## CaH₈Mg₃Ni₂ [No. 2]
r2SCAN results
total magnetic moment per atom: 0.00 μ_B/atom

## ordered InAs₀.₁₂₅P₀.₈₇₅ [No. 6], bands: hse06, direction: fastest, kelvin: 300, field: 100, length: 50
ensemble Monte Carlo (on r²SCAN's valleys corrected by HSE06) results
transient electron drift velocity averaged over the initial 50 nm at 100 kV/cm: 5.34 10⁷ cm/s
Monte Carlo electron mobility along the field: 5100 cm² V⁻¹ s⁻¹

## Ag₅Cd₄CuIn₁₀Li₄S₂₄ [No. 1]
DD-r²SCANH with spin-orbit coupling results
excess of the smallest direct bandgap over the fundamental bandgap at the DD-r2SCANH level: 0.00 eV

## (0001)-oriented P₂S₂Sc₂TlZr surface [No. 194]
r2SCAN results
r2SCAN molecular adsorption energy of H₂: -0.06 eV